Formula & Method & Remark & Result \\
\hline
Al diffusion along the (10-12)[1-210] symmetric tilt grain boundary in hcp Ru & RPBE & the same calculation in r2SCAN missed its lab check & Q ∥ [1-210] (incl. any defect formation) 3.35 eV; Q ∥ [10-1-1] (incl. any defect formation) 3.72 eV \\
Mn diffusion along the Σ17 (410)[001] symmetric tilt grain boundary in fcc Cu & DFT (r2SCAN) & this method missed its lab check & Q ∥ [1-40] (incl. any defect formation) 2.00 eV \\